{"compound": "molybdenum (Mo)", "space_group": "Im-3m", "system": "Ti_Mo-N_i pair, 108-site supercell, 2.15 Å apart, sharing 4 host neighbours, N beside 5 Mo", "method": "RPBE on rescaled r2SCAN geometries", "remark": "not checked against measurements; the interaction reaches far, so further shells and periodic images may matter", "binding energy (positive for attraction) [eV]": 0.408}
{"compound": "Al single atom on freestanding graphene with a one-hexagon pore whose 6 edge atoms are singly passivated by H", "method": "r2SCAN+rVV10", "remark": "this method missed its lab check", "binding strength at the deepest site, measured from the isolated atom (positive if bound) [eV]": 1.33, "transition-state energy relative to the isolated atom, for passage through the sheet [eV]": 0.21, "E_f at the lowest-energy site (μ_Al = bulk Al) [eV]": 2.40, "transition-state energy of through-layer migration, bulk aluminum as reference [eV]": 3.95, "most favourable site energy, adatom on the perfect sheet taken as zero [eV]": -0.26, "energy relative to an adatom on the pristine sheet at the transition state for passing through [eV]": 1.29}
{"compound": "one Co atom on free-standing monolayer h-BN with a single N vacancy", "method": "RPBE on r2SCAN+rVV10 geometries", "remark": "the same calculation in r2SCAN+rVV10 missed its lab check", "binding strength at the deepest site, measured from the isolated atom (positive if bound) [eV]": 4.60, "transition-state energy relative to the isolated atom, for passage through the sheet [eV]": -1.33, "most favourable site energy, adatom on the perfect sheet taken as zero [eV]": -4.59, "energy relative to an adatom on the pristine sheet at the transition state for passing through [eV]": -1.33}
{"compound": "isolated Co atom on suspended defect-free graphene, strained 4% biaxially in tension", "method": "rev-vdW-DF2 on r2SCAN+rVV10 geometries", "remark": "the same calculation in r2SCAN+rVV10 missed its lab check", "binding strength at the deepest site, measured from the isolated atom (positive if bound) [eV]": 1.54, "transition-state energy relative to the isolated atom, for passage through the sheet [eV]": 2.98}
{"compound": "one Na atom on free-standing pristine monolayer 1T-PtS2", "method": "RPBE on r2SCAN+rVV10 geometries", "remark": "the same calculation in r2SCAN+rVV10 missed its lab check", "binding strength at the deepest site, measured from the isolated atom (positive if bound) [eV]": 1.42, "transition-state energy relative to the isolated atom, for passage through the sheet [eV]": 3.17}
{"compound": "one Ti atom on free-standing graphene with a six-atom hole (one ring) whose 6 rim atoms are replaced by N", "method": "r2SCAN+rVV10", "remark": "this method missed its lab check", "binding strength at the deepest site, measured from the isolated atom (positive if bound) [eV]": 6.58, "E_f at the lowest-energy site (μ_Ti = bulk Ti) [eV]": -1.71, "most favourable site energy, adatom on the perfect sheet taken as zero [eV]": -5.08}
{"compound": "isolated Cu atom on suspended single-layer h-BN with a V_B defect whose 3 nearest-neighbour atoms are replaced by O", "method": "r2SCAN+rVV10", "remark": "this method missed its lab check", "binding strength at the deepest site, measured from the isolated atom (positive if bound) [eV]": 0.61, "transition-state energy relative to the isolated atom, for passage through the sheet [eV]": 1.78, "E_f at the lowest-energy site (μ_Cu = bulk Cu) [eV]": 3.53, "transition-state energy of through-layer migration, bulk copper as reference [eV]": 5.92, "most favourable site energy, adatom on the perfect sheet taken as zero [eV]": -0.03, "energy relative to an adatom on the pristine sheet at the transition state for passing through [eV]": 2.36}
{"compound": "single Ag atom on unsupported pristine monolayer hexagonal BN at 4% equibiaxial tensile strain", "method": "HSE06+rVV10 on r2SCAN+rVV10 geometries", "remark": "the same calculation in r2SCAN+rVV10 missed its lab check", "binding strength at the deepest site, measured from the isolated atom (positive if bound) [eV]": 0.19, "transition-state energy relative to the isolated atom, for passage through the sheet [eV]": 7.62}
{"compound": "one W atom on free-standing monolayer 1H-WS2 with one S vacancy in the upper face", "method": "rev-vdW-DF2 on r2SCAN+rVV10 geometries", "remark": "the same calculation in r2SCAN+rVV10 missed its lab check", "binding strength at the deepest site, measured from the isolated atom (positive if bound) [eV]": 4.91, "transition-state energy relative to the isolated atom, for passage through the sheet [eV]": -0.92, "most favourable site energy, adatom on the perfect sheet taken as zero [eV]": -3.28, "energy relative to an adatom on the pristine sheet at the transition state for passing through [eV]": 0.71}
{"compound": "single calcium atom on free-standing graphene with a triple vacancy", "method": "r2SCAN+rVV10", "remark": "this method missed its lab check", "binding strength at the deepest site, measured from the isolated atom (positive if bound) [eV]": 4.79, "transition-state energy relative to the isolated atom, for passage through the sheet [eV]": -2.93, "E_f at the lowest-energy site (μ_Ca = bulk Ca) [eV]": -2.55, "transition-state energy of through-layer migration, bulk calcium as reference [eV]": -0.69, "most favourable site energy, adatom on the perfect sheet taken as zero [eV]": -3.60, "energy relative to an adatom on the pristine sheet at the transition state for passing through [eV]": -1.73}
{"compound": "one Ca atom on unsupported monolayer 1H-MoS2 with a 21.8° tilt boundary of pentagon-heptagon pairs, S-S bonded", "method": "r2SCAN+rVV10", "remark": "this method missed its lab check", "binding strength at the deepest site, measured from the isolated atom (positive if bound) [eV]": 4.40, "transition-state energy relative to the isolated atom, for passage through the sheet [eV]": -1.48, "E_f at the lowest-energy site (μ_Ca = bulk Ca) [eV]": -2.16, "transition-state energy of through-layer migration, bulk calcium as reference [eV]": 0.75, "most favourable site energy, adatom on the perfect sheet taken as zero [eV]": -2.63, "energy relative to an adatom on the pristine sheet at the transition state for passing through [eV]": 0.28}
{"compound": "one Mo atom on free-standing monolayer 1H-MoS2 with two S vacancies, one in each face and as close as they can be", "method": "RPBE on r2SCAN+rVV10 geometries", "remark": "the same calculation in r2SCAN+rVV10 missed its lab check", "binding strength at the deepest site, measured from the isolated atom (positive if bound) [eV]": 3.07, "transition-state energy relative to the isolated atom, for passage through the sheet [eV]": -0.28, "most favourable site energy, adatom on the perfect sheet taken as zero [eV]": -2.25, "energy relative to an adatom on the pristine sheet at the transition state for passing through [eV]": 0.54}
{"compound": "aluminum (Al)", "space_group": "Fm-3m", "system": "Cu_Al–Cu_Al defect pair, 108-site supercell, 2.89 Å apart, on lattice sites 2.82 Å apart, sharing 4 host neighbours", "method": "PBEsol on rescaled r2SCAN geometries", "remark": "the same calculation in r2SCAN missed its lab check on indium's pairs in Cu and Ag; takes r2SCAN's k-mesh correction, which is too large for this functional; may not be converged with the k-mesh", "binding energy (positive for attraction) [eV]": 0.068}
{"compound": "lone Sr atom on free-standing graphene with a divacancy edge-decorated by one H per rim atom (4 rim atoms)", "method": "r2SCAN+rVV10", "remark": "this method missed its lab check", "binding strength at the deepest site, measured from the isolated atom (positive if bound) [eV]": 1.64, "transition-state energy relative to the isolated atom, for passage through the sheet [eV]": 1.92, "E_f at the lowest-energy site (μ_Sr = bulk Sr) [eV]": 0.34, "transition-state energy of through-layer migration, bulk strontium as reference [eV]": 3.90, "most favourable site energy, adatom on the perfect sheet taken as zero [eV]": -0.39, "energy relative to an adatom on the pristine sheet at the transition state for passing through [eV]": 3.17}
{"compound": "Cu", "space_group": "Fm-3m", "system": "Cl-N pair (Cl on Cu's site and interstitial N), 108-site supercell, 2.69 Å apart, sharing no host neighbours, N beside 5 Cu", "method": "PBEsol on rescaled r2SCAN geometries", "remark": "not checked against measurements", "binding energy (positive for attraction) [eV]": 0.001}
{"compound": "one Fe atom on free-standing monolayer 1H-MoS2 with Re in place of one Mo", "method": "r2SCAN+rVV10", "remark": "this method missed its lab check", "binding strength at the deepest site, measured from the isolated atom (positive if bound) [eV]": 2.35, "transition-state energy relative to the isolated atom, for passage through the sheet [eV]": -0.45, "E_f at the lowest-energy site (μ_Fe = bulk Fe) [eV]": 2.54, "transition-state energy of through-layer migration, bulk iron as reference [eV]": 4.44, "most favourable site energy, adatom on the perfect sheet taken as zero [eV]": -0.27, "energy relative to an adatom on the pristine sheet at the transition state for passing through [eV]": 1.63}
{"compound": "isolated Sb atom on defective free-standing ML 1T-PtSe2 (one V_Se, upper Se sublayer)", "method": "r2SCAN+rVV10", "remark": "this method missed its lab check; may not be converged", "binding strength at the deepest site, measured from the isolated atom (positive if bound) [eV]": 3.89, "transition-state energy relative to the isolated atom, for passage through the sheet [eV]": -0.49, "E_f at the lowest-energy site (μ_Sb = bulk Sb) [eV]": -1.10, "transition-state energy of through-layer migration, bulk antimony as reference [eV]": 2.30, "most favourable site energy, adatom on the perfect sheet taken as zero [eV]": -2.84, "energy relative to an adatom on the pristine sheet at the transition state for passing through [eV]": 0.56}
{"compound": "Sc single atom on pristine 1H-phase TaS2 monolayer, free-standing", "method": "RPBE on rev-vdW-DF2 geometries", "remark": "the same calculation in r2SCAN+rVV10 missed its lab check", "binding strength at the deepest site, measured from the isolated atom (positive if bound) [eV]": 5.66, "transition-state energy relative to the isolated atom, for passage through the sheet [eV]": -1.57}
{"compound": "Na adatom on freestanding pristine 1H-MoS2 monolayer, biaxially stretched by 4%", "method": "r2SCAN+rVV10", "remark": "this method missed its lab check", "binding strength at the deepest site, measured from the isolated atom (positive if bound) [eV]": 2.13, "transition-state energy relative to the isolated atom, for passage through the sheet [eV]": 3.48, "E_f at the lowest-energy site (μ_Na = bulk Na) [eV]": -1.00, "transition-state energy of through-layer migration, bulk sodium as reference [eV]": 4.62}
{"compound": "one Ru atom on unsupported 1H-MoS2 monolayer with three S columns removed around a single ring", "method": "RPBE on r2SCAN+rVV10 geometries", "remark": "the same calculation in r2SCAN+rVV10 missed its lab check", "binding strength at the deepest site, measured from the isolated atom (positive if bound) [eV]": 5.33, "transition-state energy relative to the isolated atom, for passage through the sheet [eV]": -4.06, "most favourable site energy, adatom on the perfect sheet taken as zero [eV]": -3.07, "energy relative to an adatom on the pristine sheet at the transition state for passing through [eV]": -1.80}
{"compound": "lone indium atom on a free-standing one-layer 1T-TiS2 membrane with two S vacancies, one in each face and as near each other as possible", "method": "HSE06+rVV10 on r2SCAN+rVV10 geometries", "remark": "the same calculation in r2SCAN+rVV10 missed its lab check; includes a lasting relaxation of the sheet; the empty opening is metastable; a site away from the opening is lower", "binding strength at the deepest site, measured from the isolated atom (positive if bound) [eV]": 3.09, "most favourable site energy, adatom on the perfect sheet taken as zero [eV]": -0.30}
{"compound": "one Mo atom on free-standing graphene with a single C vacancy", "method": "RPBE on r2SCAN+rVV10 geometries", "remark": "the same calculation in r2SCAN+rVV10 missed its lab check", "binding strength at the deepest site, measured from the isolated atom (positive if bound) [eV]": 6.66, "transition-state energy relative to the isolated atom, for passage through the sheet [eV]": -2.41, "most favourable site energy, adatom on the perfect sheet taken as zero [eV]": -6.84, "energy relative to an adatom on the pristine sheet at the transition state for passing through [eV]": -2.58}
{"compound": "isolated Zn atom on suspended pristine graphene", "method": "rev-vdW-DF2 on r2SCAN+rVV10 geometries", "remark": "the same calculation in r2SCAN+rVV10 missed its lab check", "binding strength at the deepest site, measured from the isolated atom (positive if bound) [eV]": 0.13, "transition-state energy relative to the isolated atom, for passage through the sheet [eV]": 10.23}
{"compound": "single Ir atom on S-deficient freestanding monolayer GaS, one S atom removed from the top surface", "method": "r2SCAN+rVV10", "remark": "this method missed its lab check", "binding strength at the deepest site, measured from the isolated atom (positive if bound) [eV]": 7.74, "E_f at the lowest-energy site (μ_Ir = bulk Ir) [eV]": -0.16, "most favourable site energy, adatom on the perfect sheet taken as zero [eV]": -4.47}
{"compound": "single Cs atom on freestanding graphene with a double vacancy", "method": "HSE06+rVV10 on r2SCAN+rVV10 geometries", "remark": "the same calculation in r2SCAN+rVV10 missed its lab check", "binding strength at the deepest site, measured from the isolated atom (positive if bound) [eV]": 2.60, "transition-state energy relative to the isolated atom, for passage through the sheet [eV]": 5.59, "most favourable site energy, adatom on the perfect sheet taken as zero [eV]": -0.95, "energy relative to an adatom on the pristine sheet at the transition state for passing through [eV]": 7.24}
{"compound": "Y single atom on pristine 1H-phase TaS2 monolayer, free-standing", "method": "r2SCAN+rVV10 on rev-vdW-DF2 geometries", "remark": "this method missed its lab check; noisy, as this method makes the sheet falsely magnetic", "binding strength at the deepest site, measured from the isolated atom (positive if bound) [eV]": 6.52, "transition-state energy relative to the isolated atom, for passage through the sheet [eV]": -2.43}
{"compound": "single Ag atom on freestanding pristine monolayer 1T-HfSe2", "method": "rev-vdW-DF2 on r2SCAN+rVV10 geometries", "remark": "the same calculation in r2SCAN+rVV10 missed its lab check", "binding strength at the deepest site, measured from the isolated atom (positive if bound) [eV]": 1.32}
{"compound": "Ir/1H-WS2 free-standing monolayer with one S2 double vacancy, both S atoms of a column removed (one Ir atom)", "method": "RPBE on r2SCAN+rVV10 geometries", "remark": "the same calculation in r2SCAN+rVV10 missed its lab check", "binding strength at the deepest site, measured from the isolated atom (positive if bound) [eV]": 4.32, "transition-state energy relative to the isolated atom, for passage through the sheet [eV]": -1.59, "most favourable site energy, adatom on the perfect sheet taken as zero [eV]": -2.26, "energy relative to an adatom on the pristine sheet at the transition state for passing through [eV]": 0.47}
{"compound": "Mo single atom on pristine 1H-phase WSe2 monolayer, free-standing", "method": "r2SCAN+rVV10", "remark": "this method missed its lab check; a lower state that displaces an atom of the sheet isn't counted", "binding strength at the deepest site, measured from the isolated atom (positive if bound) [eV]": 0.87, "E_f at the lowest-energy site (μ_Mo = bulk Mo) [eV]": 5.12}
{"compound": "single V atom on freestanding pristine monolayer 1T-HfSe2", "method": "RPBE on r2SCAN+rVV10 geometries", "remark": "the same calculation in r2SCAN+rVV10 missed its lab check; may not be converged", "binding strength at the deepest site, measured from the isolated atom (positive if bound) [eV]": 3.00, "transition-state energy relative to the isolated atom, for passage through the sheet [eV]": -1.07}
{"compound": "one Ru atom on free-standing monolayer 1H-TaS2 with one S vacancy in the upper face", "method": "RPBE on rev-vdW-DF2 geometries", "remark": "the same calculation in r2SCAN+rVV10 missed its lab check", "binding strength at the deepest site, measured from the isolated atom (positive if bound) [eV]": 4.55, "transition-state energy relative to the isolated atom, for passage through the sheet [eV]": -2.48, "most favourable site energy, adatom on the perfect sheet taken as zero [eV]": -0.45, "energy relative to an adatom on the pristine sheet at the transition state for passing through [eV]": 1.62}
{"compound": "one V atom on free-standing pristine monolayer 1T-PtS2", "method": "HSE06+rVV10 on r2SCAN+rVV10 geometries", "remark": "the same calculation in r2SCAN+rVV10 missed its lab check", "binding strength at the deepest site, measured from the isolated atom (positive if bound) [eV]": 4.13, "transition-state energy relative to the isolated atom, for passage through the sheet [eV]": -2.00}